Calculated properties

B2GP-PLYP-D3(BJ)//ωB97X-D3(BJ) gives gaseous CoCp(CO)(thf) (name: carbonyl(cyclopentadienyl)(tetrahydrofuran)cobalt) (remark: not checked against measurements; spin-contaminated) an anion vertical detachment energy (the anion is in loosely held pieces) of 1.22 eV.